Relaxed structures from a DFT study of Nb on Si's site at the C core of the 30° Shockley partial in SiC (F-43m)

They can include metastable forms and reference structures, such as a clean host or a free molecule. Learned potentials proposed many of the starting structures, and made any amorphous part.

The defect in the dipole's cell (C288NbSi287, net moment 1 μB), relaxed in r2SCAN:
576
Lattice="16.4965 -15.1155 0.7512 15.6266 15.1155 -0.6638 0 0 12.3218" pbc="T T T"
C 9.615 7.242 -0.273
Si 20.343 5.348 -0.167
C 20.323 7.227 -0.173
Si 11.408 7.859 -0.188
Si 22.093 7.861 -0.229
C 11.426 9.752 -0.168
C 16.86 2.197 -0.052
Si 13.287 2.824 -0.085
Si 18.622 2.832 -0.078
C 13.23 4.71 -0.14
C 18.576 4.715 -0.123
Si 15.009 5.338 -0.12
C 14.989 7.224 -0.132
Si 16.769 7.85 -0.128
C 16.771 9.736 -0.104
Si 13.22 10.372 -0.108
Si 18.547 10.359 -0.123
C 18.565 12.243 -0.071
Si 16.94 0.312 0.034
C 13.267 12.263 -0.038
Si 15.065 12.898 -0.019
C 9.987 -0.384 0.133
C 15.18 -0.32 0.055
Si 11.678 0.295 0.053
C 13.504 -2.838 0.171
Si 9.997 -2.264 0.236
Si 20.633 -2.186 0.179
C 22.518 -5.327 0.316
C 24.321 -2.758 0.333
Si 8.252 -4.812 0.366
Si 24.313 -4.679 0.386
C 8.273 -2.987 0.361
C 6.464 -5.389 0.453
Si 4.7 -2.244 0.555
Si 26.148 -2.173 0.652
C 4.723 -0.357 0.672
Si 3.035 0.311 0.745
C 31.679 -0.322 0.842
Si 29.924 0.317 0.895
C 3.189 2.205 0.917
C 26.302 -0.285 0.953
Si 4.986 2.824 0.966
C 5.09 4.715 1.046
Si 26.521 2.895 1.135
C 26.544 4.766 1.167
Si 6.909 5.332 1.183
Si 8.706 7.876 1.24
C 7.38 -0.493 1.273
C 24.751 2.349 1.256
C 10.532 4.697 1.329
Si 22.995 5.389 1.286
C 22.984 7.257 1.295
Si 10.621 2.8 1.425
Si 21.273 2.847 1.401
C 15.909 4.711 1.428
C 21.237 4.73 1.365
Si 12.32 5.334 1.383
Si 17.681 5.34 1.417
C 12.308 7.226 1.365
C 17.66 7.224 1.407
Si 14.095 7.851 1.406
Si 19.434 7.85 1.379
C 14.106 9.742 1.432
C 19.432 9.731 1.399
Si 15.892 10.368 1.447
C 23.088 -0.308 1.491
C 8.923 2.063 1.47
C 14.193 2.194 1.481
C 19.519 2.206 1.466
Si 15.96 2.826 1.477
C 15.931 12.258 1.508
Si 17.716 12.892 1.497
C 12.534 -0.329 1.63
C 17.848 -0.317 1.586
Si 9.045 0.22 1.63
Si 14.288 0.309 1.59
Si 19.603 0.321 1.552
Si 24.727 0.53 1.591
C 14.395 -12.903 1.69
Si 16.175 -12.272 1.668
C 16.227 -10.382 1.727
Si 18.013 -9.754 1.736
Si 16.221 -4.719 1.739
C 16.175 -2.834 1.691
Si 12.614 -2.214 1.713
Si 17.944 -2.202 1.685
Si 12.689 -9.737 1.777
C 12.691 -7.857 1.796
C 18.03 -7.863 1.761
Si 14.465 -7.232 1.764
Si 19.818 -7.236 1.796
C 14.447 -5.348 1.754
C 19.81 -5.345 1.779
Si 10.891 -4.74 1.819
Si 21.597 -4.708 1.828
C 10.861 -2.861 1.789
C 21.556 -2.82 1.764
Si 7.362 -2.303 1.846
Si 23.334 -2.157 1.785
C 23.406 -7.869 1.923
Si 9.136 -7.246 1.896
C 9.125 -5.377 1.909
C 25.219 -5.327 1.964
Si 5.578 -4.766 2.01
C 5.593 -2.896 2.04
Si 27.025 -4.725 2.111
Si 5.8 0.268 2.111
C 27.065 -2.832 2.187
Si 28.882 -2.216 2.262
C 2.181 -0.329 2.278
Si 0.434 0.314 2.326
C 29.027 -0.322 2.414
Si 27.294 0.324 2.503
C 6.005 2.153 2.46
C 27.375 2.225 2.644
Si 25.66 5.386 2.73
Si 7.855 2.74 2.807
Si 23.89 2.949 2.824
C 7.823 4.66 2.762
C 23.877 4.801 2.814
Si 9.614 5.319 2.84
C 9.609 7.228 2.806
C 22.164 2.226 2.941
C 13.228 4.707 2.942
Si 20.345 5.35 2.913
C 14.99 7.225 2.949
C 20.325 7.231 2.908
Si 11.404 7.854 2.891
Si 22.096 7.867 2.852
C 11.42 9.751 2.913
Si 22.224 0.334 3.041
C 11.527 2.178 3
C 16.863 2.198 3.029
Si 13.292 2.818 3.009
Si 18.624 2.833 3.002
C 18.577 4.716 2.956
Si 15.008 5.337 2.961
Si 16.771 7.852 2.952
C 16.779 9.741 2.976
Si 13.216 10.371 2.974
Si 18.56 10.367 2.957
C 13.258 12.263 3.046
C 18.601 12.259 3.007
C 15.197 -0.321 3.135
C 20.487 -0.308 3.12
Si 16.95 0.312 3.113
Si 15.054 12.896 3.063
C 17.043 -12.905 3.201
Si 18.832 -12.273 3.214
C 18.855 -2.831 3.25
Si 15.275 -2.206 3.22
Si 11.606 0.295 3.154
Si 13.524 -12.266 3.25
C 13.565 -10.376 3.301
C 18.899 -10.382 3.278
Si 20.697 -9.758 3.33
Si 15.343 -9.749 3.277
C 15.353 -7.861 3.3
Si 11.803 -7.237 3.35
Si 17.134 -7.233 3.298
C 11.788 -5.361 3.344
C 17.12 -5.346 3.287
Si 13.554 -4.725 3.296
Si 18.901 -4.718 3.303
C 13.515 -2.842 3.251
Si 9.957 -2.239 3.333
Si 20.629 -2.192 3.265
C 9.819 -0.377 3.255
C 10.032 -7.865 3.409
C 20.717 -7.862 3.351
Si 22.511 -7.23 3.431
C 22.519 -5.322 3.399
C 24.33 -2.748 3.41
C 6.457 -5.375 3.535
Si 8.219 -4.737 3.455
Si 24.316 -4.675 3.466
C 8.184 -2.821 3.457
Si 4.769 -2.243 3.624
Si 26.178 -2.185 3.73
C 4.949 -0.347 3.712
Si 3.145 0.303 3.802
C 31.649 -0.324 3.928
C 26.418 -0.317 4.045
Si 29.902 0.317 3.986
Si 24.773 0.528 3.956
C 3.262 2.199 3.974
Si 5.078 2.817 4.027
C 5.106 4.712 4.118
Si 26.534 2.903 4.22
C 26.549 4.772 4.249
C 24.779 2.343 4.341
Si 6.91 5.32 4.259
Si 8.708 7.872 4.318
C 8.765 2.119 4.448
C 10.523 4.689 4.413
C 21.236 4.731 4.445
Si 22.993 5.391 4.373
C 12.304 7.221 4.445
C 22.983 7.257 4.375
C 19.516 2.207 4.547
Si 10.569 2.792 4.486
Si 21.27 2.848 4.484
C 15.909 4.711 4.509
Si 12.316 5.328 4.464
Si 17.682 5.34 4.497
C 17.66 7.223 4.488
Si 14.093 7.849 4.485
Si 19.433 7.849 4.46
C 14.106 9.74 4.51
C 19.429 9.729 4.483
Si 15.893 10.368 4.525
C 23.197 -0.271 4.596
Si 19.592 0.322 4.642
C 14.201 2.193 4.564
Si 15.965 2.825 4.56
C 15.934 12.259 4.582
Si 17.721 12.895 4.566
C 12.545 -0.333 4.684
C 17.841 -0.317 4.671
Si 14.294 0.307 4.655
C 14.386 -12.902 4.772
Si 16.169 -12.27 4.75
C 16.224 -10.379 4.808
Si 18.011 -9.748 4.817
C 18.029 -7.858 4.842
Si 14.465 -7.231 4.846
C 14.447 -5.347 4.837
Si 16.22 -4.719 4.82
C 16.174 -2.834 4.774
C 21.573 -2.805 4.844
Si 12.617 -2.218 4.783
Si 17.942 -2.202 4.768
Si 8.94 0.253 4.842
Si 12.692 -9.734 4.859
C 12.692 -7.855 4.88
Si 19.818 -7.232 4.877
C 19.813 -5.339 4.86
Si 10.893 -4.745 4.89
Si 21.602 -4.7 4.909
C 10.865 -2.87 4.851
Si 23.363 -2.139 4.872
C 23.415 -7.885 4.993
Si 9.136 -7.25 4.958
C 9.127 -5.384 4.957
C 25.218 -5.33 5.044
Si 5.574 -4.769 5.101
Si 7.339 -2.297 5.107
Si 27.023 -4.728 5.197
C 5.578 -2.901 5.15
C 27.059 -2.834 5.281
Si 28.874 -2.211 5.35
C 2.199 -0.323 5.316
Si 0.445 0.315 5.378
Si 5.723 0.291 5.364
C 29.001 -0.316 5.516
Si 27.246 0.336 5.603
C 5.957 2.18 5.586
C 7.343 -0.49 5.688
C 27.372 2.23 5.73
C 7.808 4.673 5.844
Si 25.656 5.388 5.811
Si 7.8 2.76 5.882
Si 23.896 2.908 5.893
C 23.881 4.78 5.89
Si 9.607 5.321 5.922
C 9.608 7.228 5.887
Si 22.093 7.86 5.933
C 22.161 2.227 6.016
C 13.228 4.709 6.022
C 18.576 4.715 6.038
Si 15.008 5.337 6.041
Si 20.343 5.348 5.994
C 14.989 7.224 6.029
C 20.324 7.226 5.988
Si 11.405 7.852 5.972
Si 16.768 7.85 6.033
C 11.423 9.747 5.992
Si 18.549 10.362 6.037
Si 22.259 0.345 6.104
C 11.508 2.182 6.06
C 16.864 2.197 6.111
Si 13.282 2.824 6.078
Si 18.624 2.832 6.084
C 16.772 9.737 6.057
Si 13.219 10.37 6.053
C 18.568 12.247 6.088
C 13.266 12.261 6.122
Si 15.064 12.897 6.14
C 15.183 -0.321 6.219
C 20.504 -0.301 6.184
Si 11.675 0.297 6.215
Si 16.942 0.311 6.196
C 17.058 -12.904 6.267
Si 13.52 -12.266 6.333
Si 18.856 -12.274 6.275
C 18.904 -10.382 6.349
C 13.506 -2.839 6.334
C 18.858 -2.828 6.328
Si 15.27 -2.206 6.302
Si 20.633 -2.184 6.34
C 9.981 -0.366 6.295
C 13.564 -10.376 6.382
Si 20.701 -9.764 6.404
Si 15.342 -9.748 6.358
C 15.354 -7.86 6.38
C 20.719 -7.866 6.427
Si 11.799 -7.234 6.432
Si 17.134 -7.231 6.378
C 11.78 -5.356 6.427
C 17.122 -5.345 6.367
Si 13.55 -4.723 6.378
Si 18.902 -4.715 6.382
Si 9.993 -2.256 6.4
C 10.024 -7.853 6.491
Si 22.514 -7.239 6.505
C 22.518 -5.33 6.476
Si 8.254 -4.816 6.529
Si 24.314 -4.681 6.547
C 8.275 -2.995 6.527
C 24.321 -2.759 6.494
C 6.464 -5.391 6.614
Si 4.705 -2.234 6.707
Si 26.148 -2.174 6.813
C 4.733 -0.336 6.814
Si 3.043 0.319 6.897
C 31.677 -0.322 6.999
C 26.301 -0.285 7.114
Si 29.923 0.317 7.053
C 3.227 2.212 7.061
Si 5.049 2.824 7.115
C 5.094 4.717 7.207
Si 26.521 2.895 7.296
C 26.544 4.766 7.329
Si 6.901 5.324 7.341
C 7.368 -0.501 7.427
C 24.75 2.349 7.417
Si 22.996 5.389 7.447
Si 8.707 7.874 7.4
C 8.785 2.146 7.492
C 10.528 4.701 7.492
C 21.238 4.73 7.526
Si 12.318 5.333 7.545
C 12.305 7.225 7.527
C 22.984 7.257 7.456
Si 19.434 7.851 7.539
C 14.193 2.194 7.639
C 19.52 2.207 7.628
Si 10.572 2.81 7.558
Si 15.961 2.826 7.637
Si 21.274 2.847 7.563
C 15.909 4.711 7.589
Si 17.681 5.34 7.578
C 17.66 7.224 7.568
Si 14.093 7.851 7.567
C 14.105 9.741 7.593
C 19.431 9.731 7.559
Si 15.891 10.368 7.607
C 17.849 -0.317 7.748
C 23.088 -0.308 7.652
Si 9.002 0.269 7.746
Si 19.604 0.322 7.714
C 15.93 12.258 7.668
Si 17.715 12.893 7.654
C 14.393 -12.903 7.847
Si 16.172 -12.271 7.821
Si 17.945 -2.202 7.847
C 12.533 -0.328 7.79
Si 14.288 0.309 7.75
Si 24.727 0.53 7.752
C 16.226 -10.38 7.885
Si 18.012 -9.75 7.893
Si 12.689 -9.738 7.938
C 18.028 -7.861 7.919
Si 14.465 -7.232 7.925
C 14.448 -5.348 7.916
C 19.809 -5.343 7.938
Si 16.221 -4.719 7.9
C 10.86 -2.857 7.949
C 16.176 -2.834 7.853
C 21.556 -2.818 7.923
Si 12.615 -2.212 7.874
Si 23.334 -2.157 7.945
C 12.691 -7.858 7.958
Si 19.816 -7.234 7.954
Si 10.891 -4.738 7.98
Si 21.596 -4.707 7.986
Si 7.359 -2.303 8.005
C 23.412 -7.881 8.074
Si 9.136 -7.247 8.058
C 9.126 -5.378 8.073
C 25.219 -5.33 8.124
Si 5.577 -4.764 8.168
C 5.589 -2.893 8.197
Si 27.025 -4.727 8.272
C 27.065 -2.834 8.348
Si 5.79 0.273 8.27
Si 28.882 -2.217 8.422
C 2.179 -0.328 8.428
Si 0.432 0.315 8.48
C 29.027 -0.322 8.573
C 5.972 2.154 8.65
Si 27.294 0.324 8.663
C 27.375 2.225 8.804
Si 7.801 2.762 8.938
C 7.81 4.672 8.917
Si 25.661 5.386 8.892
Si 23.891 2.949 8.986
C 23.877 4.801 8.976
Si 9.609 5.323 9.003
C 9.607 7.23 8.969
Si 22.096 7.869 9.013
C 11.506 2.185 9.133
C 22.165 2.226 9.102
C 13.227 4.708 9.102
C 18.578 4.717 9.117
Si 15.008 5.337 9.121
Si 20.345 5.351 9.074
C 14.99 7.224 9.109
C 20.326 7.232 9.068
Si 11.404 7.855 9.053
Si 16.771 7.852 9.113
C 16.777 9.74 9.137
C 11.42 9.751 9.074
Si 13.216 10.371 9.135
Si 18.557 10.365 9.117
Si 22.225 0.334 9.203
C 16.863 2.198 9.189
Si 13.282 2.82 9.156
Si 18.624 2.833 9.162
C 13.258 12.263 9.206
C 18.595 12.256 9.166
Si 15.055 12.897 9.223
C 17.037 -12.904 9.347
Si 18.824 -12.27 9.348
C 15.197 -0.321 9.294
C 20.488 -0.308 9.281
Si 11.597 0.303 9.304
Si 16.95 0.312 9.274
Si 13.524 -12.266 9.409
C 18.896 -10.379 9.431
Si 15.344 -9.749 9.437
C 17.121 -5.346 9.448
C 13.515 -2.842 9.411
C 18.855 -2.831 9.411
Si 15.276 -2.206 9.381
Si 20.63 -2.192 9.425
C 9.801 -0.348 9.386
C 13.565 -10.377 9.461
Si 20.693 -9.755 9.485
C 15.354 -7.861 9.461
C 20.716 -7.859 9.506
Si 11.804 -7.237 9.511
Si 17.134 -7.233 9.459
C 11.789 -5.36 9.504
Si 13.555 -4.725 9.457
Si 18.902 -4.717 9.463
Si 9.95 -2.225 9.481
C 10.032 -7.865 9.571
Si 22.51 -7.226 9.583
C 22.518 -5.32 9.552
Si 8.218 -4.733 9.617
Si 24.316 -4.674 9.625
C 8.18 -2.811 9.619
C 24.33 -2.747 9.57
C 6.457 -5.371 9.695
Si 4.76 -2.249 9.779
Si 26.178 -2.185 9.89
C 4.927 -0.361 9.862
Si 3.124 0.304 9.954
C 31.651 -0.323 10.087
Si 29.902 0.317 10.145
Si 24.774 0.528 10.117
C 3.203 2.201 10.111
C 26.419 -0.317 10.206
Si 4.999 2.814 10.155
C 5.094 4.714 10.273
Si 26.536 2.902 10.381
C 26.55 4.771 10.41
Si 6.902 5.344 10.407
C 8.818 2.12 10.542
C 24.781 2.343 10.503
Si 22.993 5.392 10.534
C 22.983 7.259 10.536
Si 8.705 7.878 10.48
Si 10.584 2.811 10.637
Si 21.27 2.848 10.645
C 10.527 4.702 10.572
C 21.236 4.731 10.606
Si 12.319 5.334 10.625
C 12.307 7.226 10.606
C 17.66 7.224 10.649
Si 14.095 7.851 10.646
Si 19.434 7.85 10.621
C 19.43 9.731 10.643
C 14.194 2.194 10.716
C 19.515 2.207 10.708
Si 15.961 2.826 10.716
C 15.909 4.711 10.669
Si 17.682 5.34 10.658
C 14.107 9.741 10.671
Si 15.893 10.368 10.686
C 15.933 12.259 10.743
Si 17.72 12.893 10.727
C 12.539 -0.33 10.837
C 17.84 -0.317 10.832
C 23.198 -0.271 10.758
Si 14.291 0.308 10.812
Si 19.591 0.322 10.803
C 14.387 -12.903 10.931
Si 16.169 -12.271 10.906
C 16.174 -2.834 10.935
Si 12.615 -2.215 10.939
Si 17.942 -2.202 10.929
C 16.224 -10.381 10.967
Si 12.693 -9.735 11.02
Si 18.011 -9.75 10.975
C 12.693 -7.856 11.04
C 18.03 -7.86 11.002
Si 14.466 -7.231 11.007
Si 19.819 -7.232 11.036
C 14.448 -5.348 10.998
C 19.814 -5.339 11.02
Si 10.892 -4.742 11.046
Si 16.221 -4.719 10.982
C 10.861 -2.864 11.001
C 21.573 -2.806 11.004
Si 23.363 -2.139 11.033
Si 8.956 0.243 11.004
C 23.405 -7.864 11.143
Si 9.136 -7.249 11.119
C 9.127 -5.381 11.118
Si 21.603 -4.7 11.068
C 25.217 -5.326 11.204
Si 5.575 -4.765 11.262
C 5.577 -2.893 11.311
Si 7.336 -2.283 11.267
Si 27.023 -4.726 11.358
C 27.06 -2.833 11.442
Si 28.875 -2.21 11.511
C 2.195 -0.324 11.479
Si 0.442 0.314 11.541
Si 5.659 0.261 11.516
C 29.003 -0.315 11.678
C 5.716 2.124 11.705
Si 27.248 0.337 11.764
C 7.329 -0.45 11.864
C 27.375 2.23 11.891
C 7.804 4.776 11.98
Si 25.656 5.389 11.971
Nb 7.684 2.654 12.147
Si 23.896 2.908 12.054
C 23.881 4.78 12.05
Si 9.608 5.335 12.08
C 11.518 2.182 12.218
C 22.161 2.227 12.177
C 20.504 -0.302 12.345
Si 22.259 0.345 12.265
C 17.046 -12.906 12.43
Si 18.837 -12.276 12.433
Si 13.523 -12.267 12.495
C 13.566 -10.377 12.544
C 18.9 -10.385 12.51
Si 15.344 -9.749 12.519
C 15.355 -7.862 12.542
Si 17.135 -7.234 12.54
C 17.123 -5.346 12.528
Si 13.549 -4.722 12.537
Si 18.903 -4.716 12.544
C 18.858 -2.829 12.489
Si 15.268 -2.205 12.462
Si 20.697 -9.764 12.562
C 20.718 -7.866 12.589
Si 11.799 -7.233 12.591
C 11.779 -5.354 12.585
C 10.024 -7.852 12.651
Si 22.512 -7.234 12.667
